First-principles data

| crystal | theory | remark | result |
|---|---|---|---|
| Cmc21 Cs2S3(010) on P-4m2 AlInP2(001) [zincblende (100)] | r²SCAN+rVV10 | - | work of separation 0.59 J/m²; shortest distance across 2.53 Å; interface dipole -2.07 eV |
| tetragonal TiAl(101)/orthorhombic Ca3VN3(010) stack | r²SCAN+rVV10 | - | shortest distance across 1.98 Å; interface dipole 2.72 eV |
| Pm-3m Ni3Si(110) on R-3m CuGaO2(01-12) | r²SCAN+rVV10 | this method failed a lab check: work of separation | work of separation 1.77 J/m² |
| cubic TmAu(110)/zircon-type CaCrO4(101) stack | r²SCAN+rVV10 | - | shortest distance across 2.11 Å; interface dipole -2.79 eV |
| Ir(111) on ScPO4(100) | r²SCAN+rVV10 with HSE06 band edges | - | electron barrier 2.62 eV |
| F-43m BeTe(110) on R-3m Bi2Te3(0001) | r²SCAN+rVV10 | - | work of separation 0.23 J/m²; shortest distance across 3.86 Å; interface dipole -0.05 eV |
| crystalline Mo3ZrC4/amorphous ZrO2 interface, interfacial oxygen 7 nm⁻² | r2SCAN | a learned potential made the glass; this method failed its lab check | effective work function 4.253 eV |
| F-43m InAs(100) on I-42d CuInTe2(001), fit 2 | r²SCAN+rVV10 with HSE06 band edges | not checked against measurements | valence offset (film less substrate) -0.48 eV; conduction offset (film less substrate) -1.02 eV |